r²SCAN predicts that cleavage along a (111) plane doped with La at Al sites in Al (Fm-3m, #225) (3.63 La per nm² or 1 per 4 primitive cells of the plane, neutral cell, cut between atomic planes 2.30 Å apart) (remark: not checked against measurements; the guests by themselves already part the crystal) has a change in the work of rigid separation from the pure host value, per lanthanum atom of -0.42 eV, a critical cleavage stress σc for rigid separation of 7.69 GPa and a peak traction change Δσ_max/σ_max,0 relative to the pure crystal of -43.5 %. HSE06 predicts that the complex formed by Al incorporated on the Ga sublattice and the N self-interstitial (Al_Ga–N_i) in GaN (charge +2, spin 1/2, about C1 symmetry, nucleus: Ga with 4 N at 1.92 to 1.97 Å, 5.36 Å from the atom with the most spin) has an e²qQ/h for ⁶⁹Ga of -9.54 MHz, a η_EFG of 0.88, a N↑ − N↓ in the atom's Voronoi cell of 0.002 electrons, a p-projected spin magnetization within the atom's PAW sphere of 0.001 electrons and an atomic d spin population ρd (PAW sphere) of 0.001 electrons. HSE06 on r²SCAN geometries gives a Zn atom (bonded to 4 O; 3.07 Å from the defect) at an O vacancy holding two H (charge 0; as two H on metals; the missing O was bonded to 1 In, 1 Ga and 1 Zn; nearest metals Ga at 2.0 Å, Zn at 2.2 Å, In at 2.2 Å, Ga at 3.0 Å and Zn at 3.7 Å) in InGaZnO4 (amorphous, low density, 4.75 g/cm³) (remark: such values missed their lab check; a learned potential made the glass) a QCC C_Q for Zn-67 of 28.7 MHz. ωB97M-V/SMD//B3LYP-D4 predicts that the second transition state in the aqueous cleavage of the Si-O bond of SiF3-OB(OH)2 (a cluster model of borosilicate glass) by water (helped by H3PO4) (3 further explicit waters, etchant at 1 mol/L, associative path; at this point: H transfer) has a WBI of the Si–O bond to the leaving group of 0.66, an intrinsic atomic orbital partial charge on the central silicon atom of 2.03 e and a leaving O atom charge (IAO) of -0.88 e. PBEsol (partly with r²SCAN force constants) + T-matrix and Boltzmann transport predicts that interstitial Mg in zinc-blende AlAs (F-43m) (charge +2, no free-carrier scattering, 1e20 defects/cm³, 300 K, relaxation-time approximation) (remark: the same calculation in r2SCAN missed its lab check on dopants that give free carriers; the defect's scattering is probably a little low) has a phonon frequency at 50% thermal conductivity accumulation of 1.5 THz and a phonon mean free path Λ corresponding to a normalized cumulative thermal conductivity of 50% of 560 nm. binary-encounter-Bethe (BEB) theory on Hartree-Fock orbitals with an ωB97M-V threshold predicts that gaseous WOCl4(OH2) (name: aquatetrachlorooxotungsten) (remark: not checked against measurements; Hartree-Fock's electronic state may differ from DFT's) has an electron-impact ionization rate constant (Maxwellian EEDF, Te = 2 eV) of 2.2e-16 m³/s, an electron-impact ionization rate constant (Maxwellian EEDF, Te = 3 eV) of 2.4e-15 m³/s, an electron-impact ionization rate constant (Maxwellian EEDF, Te = 5 eV) of 1.9e-14 m³/s and an electron-impact ionization rate constant (Maxwellian EEDF, Te = 10 eV) of 1.2e-13 m³/s. PBEsol ΔSCF on r²SCAN+rVV10 geometries predicts that an O atom (in CO; bonded to C; one of 2 alike) of reacted Mo(CO)6 (split into C4MoO4 (on Rh) and 2 × CO (on Rh)) on bare Rh(111) slab (coverage 1.01 per nm²) (remark: its lab check passed, but had no case like this; other products may be lower) has an O 1s core-level binding energy relative to EF (calibrated against one experimental peak) of 530.39 eV. PBEsol gives Si_Mo at a ⟨100⟩-type edge dislocation in Mo (Im-3m, #229) (Burgers vector ⟨100⟩, line along ⟨011⟩, glide plane (011), one defect per 8.9 Å of line) a dNN(Si) in the bulk of 2.71 Å and a Löwdin charge of Si in the bulk of -0.33 e. ωB97M-V//ωB97X-D3(BJ) gives the gas-phase dissociation WOF4(NHMe2) → WOF4 + HNMe2 (remark: not checked against measurements) a bond strength (BDE, 0 K) of 1.24 eV. HSE06 on r²SCAN geometries gives an O atom (neighbours Zn at 1.90 Å (which has 4 O), Zn at 1.94 Å (3 O), Zn at 2.01 Å (4 O), Zn at 2.06 Å (3 O); 2.82 Å from the defect) at an O vacancy (charge 0; the missing O was bonded to 4 Zn; nearest metals Zn at 1.5 Å, Zn at 1.7 Å, Zn at 2.0 Å, Zn at 2.1 Å and Zn at 2.8 Å) in amorphous ternary oxide containing gallium and zinc in a mole ratio of 1 to 5 (remark: such values missed their lab check; a learned potential made the glass; the sign means little, as η is near 1) a ¹⁷O NMR quadrupolar coupling parameter C_Q of -2.93 MHz and a quadrupolar asymmetry of 0.93. r²SCAN+rVV10 gives perovskite BaTiO3 ((111) film at +2% biaxial strain, space group Cm, pseudocubic axes a ≤ b ≤ c) (remark: not checked against measurements; the cell is polar, so this may be a frozen ferroelectric's response) an ionic polarisation (point-charge model, formal valences) of 29.4 μC cm⁻². r²SCAN predicts that Ag on Al's site in α-Al2O3 (R-3c) (in its lowest form at each charge) (remark: not checked against measurements) has a relaxation volume in charge state 0 of 9.5 Å3. HSE06 predicts that Ni incorporated on the Ga sublattice (Ni_Ga) in β-Ga2O3 (on the Ga site with 6 O neighbours at a mean 2.00 Å, net spin 0 μB at charge +1 and 1 μB at charge 0) (remark: from an extrapolated curve; such barriers missed their lab check, and real ones can be far lower) has a height of the crossing point above the initial-state minimum in the configuration coordinate diagram, electron capture at q = +1 of 1.41 eV. r²SCAN+rVV10 gives the reaction MoCl5 → MoCl4* + Cl* at a full inhibitor layer of butyltrihydroxysilane (bound by Si(nBu)(OH)3 → SiC4H11O3* + ½ H2; 5.4 per nm²) on W(110) (clean surface) (1.48 nm² cell) (remark: not checked against measurements; from a constrained structure, not a true saddle; the adsorbed precursor is ionized, so this holds only at about one per cell; the inhibitors move aside, over an unknown barrier) an activation barrier from the adsorbed state of 5.37 eV. r²SCAN predicts that 3C-SiC (F-43m) at a substitutional P doping level of 7.6×10²⁰/cm³ (1.56% of Si sites) (periodic array of neutral dopants, at the undoped r2SCAN lattice, no spin-orbit coupling) (remark: not checked against measurements) has a doping-induced valence band edge shift (aligned at the host cores) of -0.022 eV, a spectral weight retained by the valence band edge of 98 %, a proportion of the VBM wavefunction residing on P of 0.3 %, a doping-induced conduction band edge shift (aligned at the host cores) of -0.037 eV, a conduction-band-edge spectral weight after doping of 99 % and a P-projected weight of the conduction-band edge of 2.5 %. rev-vdW-DF2 predicts that the decomposition of surface-bound OBO to surface-bound BO and oxygen adatom on Ru(0001) (remark: not checked against measurements) has an energy of reaction with all species adsorbed separately of 0.06 eV. HSE06 predicts that an N DB with three Ga back bonds near the HfO2/(0001) GaN interface (1.2 Å into the GaN from interface 2, the N face, (000-1), of GaN against HfO2) (remark: one site in one model; this method failed its lab check on Si and SiC) has an ε(0/-1) − E_VBM, GaN of 0.71 eV, a depth of the (0/-1) level below the GaN conduction band minimum of 2.50 eV, a 0/-1 CTL referenced to the VBM of amorphous HfO2 of 1.39 eV and an E_CBM(a-HfO2) − ε(0/-1) of 4.17 eV. r²SCAN+rVV10 gives the reaction Zr* + 4 F* + PMe3(g) → Zr vacancy + ZrF4(PMe3)(g) at a top Zr atom (originally bonded to already come out onto the surface, 6.4 Å from its site, and has 6 F) on fluorinated m-ZrO2(-111) with 18.0 F/nm² (in a rebuilt form of the surface, 1.33 nm² cell) (remark: not checked against measurements; the surface has many rebuilt forms, and lower ones may exist; the surface is metastable, as it has a lower form) a ΔE_rxn per atom removed (overall reaction) of 1.61 eV. harmonic transition-state theory on RPBE//rev-vdW-DF2 gives the decomposition of surface-bound CH3C(CH3)OH to surface-bound CH3C(CH2)OH and hydrogen adatom on Ni(111) a log10 k_fwd (s⁻¹) at 200 °C of 6.6, a log10 k_fwd (s⁻¹) at 300 °C of 7.7, a log10 k_fwd (s⁻¹) at 400 °C of 8.5 and a log10 kb (s⁻¹ per site, unit coverages) at 300 °C of 4.3. ωB97M(2)//PBE0-D3(BJ) predicts that the gas-phase reaction SeMe(OH) → SeMe + OH (remark: not checked against measurements) has a bond strength as the dissociation enthalpy at T = 298 K of 271.6 kJ/mol. r²SCAN+rVV10 predicts that monoclinic (P21/c) Hf0.5Zr0.5O2 with Ti on 6.25% of the cation sites (clamped to the polar phase's (111) plane at -1% biaxial strain, in its own lowest orientation, one quasi-random Hf15Zr15Ti2O64 cell) (remark: the monoclinic phase is strongly distorted) has an effective coordination number of O of 3.2 and a mean bond length around O of 2.109 Å. HSE06 on r²SCAN+rVV10 geometries predicts that polar orthorhombic (Pca21) Hf0.5Zr0.5O2 with W on 12.5% of the cation sites and compensating vacancies on 6.25% of the cation sites (stress-free, one quasi-random Zr14Hf12W4O64 cell, uniform polarization reversal with oxygen crossing the cation planes, through Pbcm) (remark: not checked against measurements; the polar phase is strongly distorted; the band's highest image may be no saddle) has a ferroelectric switching energy barrier of 231.4 meV per formula unit. r²SCAN predicts that a Ga atom (bonded to 4 O at 1.82 to 1.88 Å) in amorphous In-Ga-Zn-O (In:Ga:Zn = 3:2:1) (defect-free, quenched sample 1) (remark: such values missed their lab check; a learned potential made the glass) has a ⁷¹Ga NMR quadrupolar coupling parameter C_Q of -19.0 MHz and a quadrupolar asymmetry of 0.23. TASK on r²SCAN geometries predicts that SiC (polytype 3C, space group F-43m, dopant As, Si-site dopant occupancy 3.7%, concentration 1.8×10²¹ cm⁻³) (periodic array of neutral dopants, at the undoped r2SCAN lattice, no spin-orbit coupling) (remark: not checked against measurements) has an electron–dopant scattering potential (rms matrix element × cell volume) for states 0.96 Å⁻¹ apart and 0.89 eV from the band edge of 18 eV Å³. ωB97X-D3(BJ) gives the transition state of the gas-phase reaction MoOF4 + Si(OOH)(OSiH3)3 → Mo(OOSi(OSiH3)3)(OH)F4 (singlet path; second reactant: a molecular model of a hydroperoxide; surface modeled: silica) (remark: another of the model's groups binds in the highest saddle, which may lie too low) an imaginary frequency ν‡ (absolute value) of 1378 cm-1, a Mo···O separation in the additional bonding contact between the reactants of 2.15 Å, a Mayer bond order of the additional Mo–O bond between the two reactants of 0.40 and a sum of Hirshfeld charges on the atoms of the first reactant of -0.08 e. ωB97X-D3(BJ) gives gaseous RhF2Cl (name: chlorodifluororhodium) a harmonic vibrational wavenumber (mode 1 of 6, in increasing order) of 130 cm-1, a harmonic vibrational wavenumber (mode 2 of 6, in increasing order) of 182 cm-1, a harmonic vibrational wavenumber (mode 3 of 6, in increasing order) of 210 cm-1, a harmonic vibrational wavenumber (mode 4 of 6, in increasing order) of 408 cm-1, a harmonic vibrational wavenumber (mode 5 of 6, in increasing order) of 660 cm-1 and a harmonic vibrational wavenumber (mode 6 of 6, in increasing order) of 708 cm-1. r²SCAN ΔSCF on r²SCAN+rVV10 geometries gives a Cl atom (bonded to Si; Cl-Si 2.08 Å; one of 4 alike) of intact adsorbed Si2Cl6 on clean Si(100)-p(2×2) with buckled dimers (coverage 0.85 per nm²) (remark: not checked against measurements; at best metastable, as a reacted form is lower) a Cl 2p3/2 core-level shift with respect to Si-bound Cl in gaseous Si2Cl6 of -2.16 eV, an initial-state part of BE(Cl 2p3/2) − BE(2p3/2 of Si-bonded Cl in Si2Cl6 gas) of -0.39 eV and a Cl 2p3/2 BE shift due to final-state effects, referenced to Cl bound to Si in Si2Cl6 vapor of -1.77 eV. r²SCAN+rVV10//rev-vdW-DF2 predicts that atomic Cl adsorbed on Ir(111) precovered with 7.8 CO per nm² (1.03 nm² cell) (remark: the same calculation in rev-vdW-DF2 missed its lab check on clean surfaces; the layer rearranges into a higher form than its reference, and a lower one may exist) has a chemisorption or physisorption energy (negative if bound) of -3.05 eV and an E_ads − E_ads(clean surface), positive if weaker of 0.35 eV. rev-vdW-DF2 predicts that the reaction CNH2* → CNH* + H* on Si/Ti-terminated Ti5Si3(0001) (remark: not checked against measurements; the program warned about an electronic state) has an energy of reaction with all species adsorbed separately of -1.44 eV. BEEF-vdW on rescaled rev-vdW-DF2 geometries predicts that As in place of one Ir atom 0.6 Å below the Si-terminated IrSi(011) surface (axes b < a < c, As relaxes off the site) (remark: the same calculation in rev-vdW-DF2 missed its lab check on pure metals) has a substitutional incorporation energy (As source: gaseous AsH3 minus 3/2 H2, Ir sink: crystalline Ir) of 0.14 eV. ωB97X-D3(BJ) gives gaseous SnEtCl3 (name: trichloro(ethyl)tin) a Sn–C distance (center to ligand) of 2.112 Å, a Sn–Cl distance (center to ligand) of 2.301 Å, a min ∠C-Sn-Cl of 111 degrees, a maximum C-Sn-Cl angle of 114 degrees, a minimum Cl-Sn-Cl angle of 106 degrees and a maximum Cl-Sn-Cl angle of 107 degrees. r²SCAN-D4/SMD//B3LYP-D4 gives the borosilicate glass (BSG) wet-etch step in which aqueous HF2⁻ cleaves the B–O bond of the model cluster [B(OH)F2-OSiH3]⁻ (3 further explicit waters, etchant at 1 mol/L, dissociative path) (remark: this method missed its lab check; the change with temperature is unreliable; continuum solvation is poor at so high a charge; rough, as its top isn't a saddle) a log10 of the Eyring rate constant per bond (s⁻¹) at 80 °C and 1 M etchant of 0.2.